Calculated properties

Within ωB97X-D3(BJ), the vapor-phase conversion of WCl6 to W(N(CH3)2)Cl5 by protonolysis with HN(CH3)2 (byproduct HCl) is found to have a W-Cl distance (reacting bond in the first reactant) of 2.27 Å, a W-Cl Mayer bond order (reacting bond in the first reactant) of 1.17, a Hirshfeld charge on the W in the first reactant of 0.57 e, a H-N distance (reacting bond in the second reactant) of 1.01 Å and a H-N Mayer bond order (reacting bond in the second reactant) of 0.98.
Within RPBE//PBE0-D3(BJ), the gas-phase reaction Rh(EtCp)(chd) → Rh(cyclo[CH2CHCHCHCHCH]) + cyclo[C(CH2CH3)CHCH2CHCH] (chd: 1,3-cyclohexadiene) (remark: not checked against measurements; a ground state's spin is unsure) is found to have a reaction enthalpy at 298 K of 263.2 kJ/mol.
Within rev-vdW-DF2//r2SCAN+rVV10, a rearranged form of bare β-Ga2O3(010), after replacing 5.1 O per nm² by S (1.37 nm² surface cell) is found to have a shift of the vacuum level from the unmodified surface (against the potential deep in the slab) of 0.02 eV.
the dipolar dissociation (DD) channel e⁻ + GaCl2(NC4H8) → Cl⁻ + [GaCl(NC4H8)]⁺ + e⁻ (gas phase) (ligand: pyrrolidino) was studied in ωB97M-V//ωB97X-D3(BJ) (remark: not checked against measurements), where its thermochemical threshold energy at 0 K equals 7.80 eV.
cyclo[C(C(CH3)2)CHCHC(CH3)(O)CHCH] adsorbed on Ru(10-11) was studied in rev-vdW-DF2, where its shortest bond from adsorbate C to surface Ru equals 2.14 Å, its shortest bond from adsorbate O to surface Ru equals 2.04 Å, its longest C-C bond length within the adsorbate equals 1.53 Å and its C-O bond length within the adsorbate equals 1.46 Å.
Fe_Ge in cristobalite-like GeSe2 [I-42d, No. 122] was studied in DD-RSH-CAM (remark: a charge may not be stable; this method missed its lab check), where its highest stable charge equals 1 e.
Within transition-state theory on ωB97M-V//r2SCAN+rVV10, H2O adsorbed on a full inhibitor layer of 1,2,4-triazole (bound by triazole + OH* → C2H2N3* + H2O; 3.4 per nm²) on amorphous SiO2 with 4.1×10¹⁴ OH/cm² (1.45 nm² supercell) (remark: r2SCAN+rVV10 missed its lab check on layers' densities and losses; one patch of a glass that a learned potential made; the slab has a lower form) is found to have a Arrhenius activation energy of molecular desorption (250 °C) of 0.49 eV, a log10 of the rate constant of molecular desorption in s⁻¹ (150 °C) of 11.3 and a log10 of the rate constant of molecular desorption in s⁻¹ (250 °C) of 12.4.
Within optB88-vdW//rev-vdW-DF2, atomic I adsorbed on Al/Sc-terminated Al3Sc(111) precovered with 13.8 Al per nm² (surface cell area 1.16 nm²) (remark: the same calculation in rev-vdW-DF2 missed its lab check on clean surfaces) is found to have an adsorption energy (negative if bound) of -2.70 eV and a change in adsorption energy from the clean surface (positive if weaker) of 0.36 eV.
Within scalar-relativistic MP2, an isolated neutral H–In atom pair (head-on approach along the lowest potential curve found, at the stated c.m. energy) (remark: not checked against measurements) is found to have a distance of closest approach (at 1 eV) of 1.235 Å, a distance of closest approach (at 3 eV) of 1.146 Å, a distance of closest approach (at 10 eV) of 0.969 Å, a distance of closest approach (at 30 eV) of 0.752 Å, a distance of closest approach (at 100 eV) of 0.521 Å and a distance of closest approach (at 300 eV) of 0.3526 Å.
Ti2C [Fd-3m, No. 227] (geometry optimized at the r²SCAN level) was studied in r2SCAN + Boltzmann transport with a constant mean free path (remark: not checked against measurements), where its transverse orbital magnetoresistance Δρ/ρ (averaged over three axes, with field times mean free path at 100 T nm) equals 1.4 %, its transverse orbital magnetoresistance Δρ/ρ (averaged over three axes, with field times mean free path at 1000 T nm) equals 38 %, its longitudinal orbital magnetoresistance Δρ/ρ (averaged over three axes, with field times mean free path at 100 T nm) equals 0.43 % and its longitudinal orbital magnetoresistance Δρ/ρ (averaged over three axes, with field times mean free path at 1000 T nm) equals 7.5 %.
Within RPBE + transition-state theory with r2SCAN vibrations, Ni_i in NiAl3 [Pnma, No. 62] (remark: the same calculation in r2SCAN missed its lab check on diffusion in compounds) is found to have a log10 of the defect's own diffusion coefficient in cm²/s at 300 °C (along c) of -12.5.
Cl_i in ferroelectric orthorhombic ZrO2 was studied in DD-RSH-CAM (remark: the guest may have taken a host atom's site; this charge state isn't settled), where its distance from the Cl atom to its nearest neighbour, Zr (charge +2) equals 2.41 Å.
gaseous AlHCl2⁻ (doublet, anion of: dichlorohydridoaluminium) was studied in ωB97X-D3(BJ), where its harmonic wavenumber (mode 1 of 6 in ascending order) equals 139 cm-1, its harmonic wavenumber (mode 2 of 6 in ascending order) equals 396 cm-1, its harmonic wavenumber (mode 3 of 6 in ascending order) equals 426 cm-1, its harmonic wavenumber (mode 4 of 6 in ascending order) equals 562 cm-1, its harmonic wavenumber (mode 5 of 6 in ascending order) equals 595 cm-1 and its harmonic wavenumber (mode 6 of 6 in ascending order) equals 1749 cm-1.
Within rev-vdW-DF2, adsorbed CN on the Si-terminated (112) surface of tetragonal MoSi2 (surface cell area 1.24 nm²) (remark: the surface itself rearranges; lies above a mixture of thinner and denser layers in rev-vdW-DF2; may be far too high, as forms that rebuild the surface were set aside) is found to have a work function (12.9 per nm²) of 7.66 eV and a mean Bader charge per adsorbate (12.9 per nm²) of -1.38 e.
Within r2SCAN+rVV10, an unsupported (112) nanosheet comprising 8 cationic layers of t-Hf0.5Zr0.5O2 (P42/nmc) (layered order with alternate Hf and Zr planes, 3.6 × 3.6 × 5.2 Å reference cell for indices, +1.5% biaxial lattice strain, no surface passivation) (remark: not checked against measurements; it may have no barrier to the lower form; only metastable) is found to have a polar displacement of the cations relative to the anions in the film's middle (in-plane magnitude) of 0.098 Å and a polar displacement of the cations relative to the anions in the film's middle (out-of-plane magnitude) of 0.000 Å.
an intermediate in the gas-phase formation of HfH(CH3O)3 and AlH2(CH3O) from Hf(CH3O)4 and AlH3 via ligand exchange (singlet, with both the reactant and the product bonds) was studied in ωB97X-D3(BJ), where its entropy at 298 K and 1 bar relative to the separated reactants equals -138.5 J/(mol K), its Hf-Al distance (additional bond between the two reactants) equals 3.04 Å, its Hf-Al Mayer bond order (additional bond between the two reactants) equals 0.17 and its total Hirshfeld charge on the first reactant's atoms equals 0.14 e.